COOH adsorbed on Ru(0001) precovered with 1.3 dmpd per nm², 1.59 nm² cell, dmpd: 2,4-dimethylpentadienyl by rev-vdW-DF2 (remark: this method missed its lab check on clean surfaces; the clean surface's cell may differ in width) -> adsorption energy penalty vs. the clean surface (positive = weaker binding) -0.05 eV